Simulation summary

PBEsol ΔSCF on r²SCAN+rVV10 geometries run on clean (0001) surface of cobalt, Mo atom (in F5Mo; bonded to 5 F, and to Co of the surface) of the adsorbed product of the step MoF6 → MoF5* + F*, adsorbed at an areal density of 1.19/nm² (remark: not checked against measurements; the product may have lower forms; about the mean of a spin-split line; less sure for a transition metal in a compound) finished: Mo 3d5/2 BE shift from Mo with 6 bonded F neighbors in MoF6 vapor (WF of the adsorbate-free surface added) = -8.40 eV
ωB97M-V//r²SCAN+rVV10 with a CCSD(T) cluster correction run on amorphous SiO2 (4.1 OH/nm²), etch step (*O)SiF3 + HF(g) + HF(g) → *OH + HF(g) + SiF4(g) (HF breaking the last Si-O back bond, with a second HF as the proton's relay; once the site has reacted with 2 HF), initial bond lengths at one Si site: Si–F 1.56, 1.57, 1.57 Å, Si–O 1.60 Å, cell area 1.45 nm² (remark: not checked against measurements; one patch of a glass that a learned potential made; one site of one small amorphous model; the surface is metastable, as it has a lower form) finished: total binding energy of the two co-adsorbed molecules before reaction (negative if bound) = -0.86 eV, energy of reaction between the separated reactants and the separated products = 0.00 eV, reaction energy from the separated reactants to the adsorbed products, before desorption = -0.72 eV
LDA run on Ge:Hf0.5Zr0.5O2 in the antipolar Pbca phase, 6.25 cation% Ge, epitaxial constraint: polar phase (001), biaxial strain +1%, orientation of lowest energy for this phase, 1 SQS, Hf15Zr15Ge2O64 (remark: not checked against measurements) finished: energy relative to the polar orthorhombic Pca2_1 film = 10.7 meV per formula unit
RPBE run on S substituting for Al at the metastable form of the coincidence interface of Al-terminated θ-CuAl2(001) with Ta-terminated WC-type TaN(0001), 1.08 nm² of interface per solute atom, surface cell ratio 3:15, relative rotation 15°, residual TaN strain 0.1% / -3.7% (remark: the same calculation in r2SCAN missed its lab check; an idealized interface, with no sites tried inside the TaN; the clean interface may be only metastable; the fracture surfaces are metastable; the conductor would break within itself first) finished: change in Griffith work of interfacial separation per solute atom (Rice-Wang, negative if embrittling), solute on the TaN fracture surface = -3.51 eV
HSE06 on r²SCAN+rVV10 geometries run on 180° polarization domain wall on (21-30) in wurtzite-structure AlN, an IDB* broken by a kink at every 2.5 cells, which steps forward by shifting these kinks along, with both directions across the polar axis strained by -2% (remark: not checked against measurements; small changes of the gap are unreliable) finished: calculated band gap (of a single domain, on the supercell's k-mesh) = 6.02 eV, calculated band gap (with the walls, on the supercell's k-mesh) = 5.92 eV, ΔE_v (relative to single domain) = 0.08 eV, conduction band edge relative to a single domain's = -0.02 eV
HSE06 on r²SCAN geometries run on In-doped 4H-SiC (P6₃mc, 1.3×10²¹ cm⁻³, 2.78% of C sites substituted), neutral dopant in a periodic supercell, hexagonal site with 4 Si neighbors, undoped r2SCAN lattice parameters, 3m site symmetry, without SOC (remark: not checked against measurements; another form is close in energy, and other methods may prefer it) finished: percentage contribution of indium to the conduction band minimum (CBM) = 6.7 %, spin splitting at the bottom of the conduction band (E_minority − E_majority) = 0.024 eV
HSE06//r²SCAN+rVV10 run on initially clean Si(100)-p(2×2) with buckled dimers after adsorption of 1.7 H atoms per nm², reaction H(g) → H(surface), cell area 1.18 nm² (remark: r2SCAN+rVV10 missed its lab check on metals) finished: mean differential reaction energy over the range from zero to this coverage = -3.32 eV
r2SCAN run on N-doped amorphous Ga-Zn-O (one N_O, Ga:Zn = 1:1), O site, first coordination shell in the undefected structure: 2 Ga (1.84, 1.86 Å) + 1 Zn (1.94 Å) (remark: a learned potential made the glass; not checked against measurements, and a related check on crystals missed; a single hole may be bound too weakly; one site in one model) finished: donor ionization energy (+1/0) = 1.29 eV, E_c − ε(0/−1) = 0.42 eV, ε(+1/0) − E_v = 0.05 eV, acceptor ionization energy (0/−1) = 0.91 eV